{"compound": "SiO2 (amorphous) with 2.1 × 10¹⁴ OSiMe3/cm² and 2.1 × 10¹⁴ OH/cm²", "system": "etch step (*O)3Si(OSi(CH3)3) + HCl(g) → (*O)2SiCl(OSi(CH3)3) + *OH (HCl breaking the Si-O back bond), initial coordination shell of the reacting Si: 4 O at 1.59, 1.61, 1.65 and 1.65 Å, scissile bond 1.65 Å, supercell area 1.45 nm²", "method": "r²SCAN+rVV10", "remark": "not checked against measurements; one patch of a glass that a learned potential made; one site of one small amorphous model", "ΔE_ads prior to reaction (< 0 when bound) [eV]": -0.37, "ΔE (separated reactants → product) [eV]": -0.98}
{"compound": "otherwise H-covered Si(110)", "system": "reaction AsH2C(CH3)3(g) → AsHC(CH3)3* + H* (dissociative adsorption) at two bonded surface atoms (bare Si and bare Si), 1.25 nm² cell", "method": "HSE06-D3(BJ)//r²SCAN+rVV10", "remark": "not checked against measurements", "adsorption energy of the reactant before it reacts (negative values mean binding) [eV]": -1.49, "reaction energy ΔE, separated reactants → product [eV]": -2.43, "reaction energy at the most stable site found, from separated reactants to product [eV]": -2.85}
{"compound": "hydrogen-covered silicon (001) 2×1 surface", "system": "reaction GeH2(g) + H* → GeH3* (insertion in a surface bond) at a surface Ge atom next to Ge, surface cell area 2.36 nm²", "method": "RPBE//r²SCAN+rVV10", "remark": "not checked against measurements", "adsorption energy of the reactant before it reacts (negative values mean binding) [eV]": -0.39, "reaction energy ΔE, separated reactants → product [eV]": -1.79}
{"compound": "β-Si3N4(10-10) with 4.5 NH2 and 4.5 NH per nm²", "system": "etch step (*N)3Si(NH2) + HF(g) → (*N)3SiF + NH3(g) (HF replacing NH2, with a neighbouring group of the surface as the proton's relay), 1.32 nm² cell", "method": "rev-vdW-DF2//r²SCAN+rVV10", "remark": "not checked against measurements", "ΔE_ads prior to reaction (< 0 when bound) [eV]": -0.86, "energy of the separated products relative to the separated reactants [eV]": -1.03, "reaction energy from separated reactants to adsorbed products [eV]": -1.40, "desorption energy of the gas-phase product [eV]": 0.37}
{"compound": "clean Ag(111)", "system": "reaction SiMe3(NMe2) → SiMe3* + NMe2* (dissociative adsorption), surface cell area 1.15 nm²", "method": "RPBE//r²SCAN+rVV10", "remark": "not checked against measurements", "adsorption energy of the reactant before it reacts (negative values mean binding) [eV]": 0.62, "reaction energy ΔE, separated reactants → product [eV]": 2.39}
{"compound": "fluorinated wurtzite ZnO(10-10) with 11.9 F/nm²", "system": "ligand transfer F* + AlCl(CH3)2 → Cl* + AlF(CH3)2, which hands Cl to a top Zn atom (originally bonded to 4 F and 1 O; already with 1 Cl in place of as many F), surface unit cell of 1.34 nm²", "method": "r²SCAN+rVV10", "remark": "not checked against measurements; the surface is metastable, as it has a lower form", "ΔE_ads before reaction (negative if bound) [eV]": -2.02, "net reaction energy including product desorption, relative to the separated reactants [eV]": -0.65, "reaction energy from the separated reactants to the adsorbed products, before desorption [eV]": -2.41, "desorption energy (E_des) of the gas-phase product [eV]": 1.76}
{"compound": "bilayer-stepped 4H-SiC(0001):H surface", "system": "reaction SiH2(g) + H* → SiH3* (insertion in a surface bond) at a surface C atom at a step's edge, surface cell area 2.62 nm²", "method": "ωB97M-V//r²SCAN+rVV10 with a CCSD(T) cluster correction", "remark": "not checked against measurements; a structure isn't fully relaxed", "adsorption energy of the reactant before it reacts (negative values mean binding) [eV]": -0.24, "reaction energy ΔE, separated reactants → product [eV]": -2.27}
{"compound": "InP(110) clean surface", "system": "reaction HfCl4 → HfCl3* + Cl* (dissociative adsorption), surface cell area 1.47 nm²", "method": "rev-vdW-DF2//r²SCAN+rVV10", "remark": "not checked against measurements", "adsorption energy of the reactant before it reacts (negative values mean binding) [eV]": -1.20, "reaction energy ΔE, separated reactants → product [eV]": -0.82}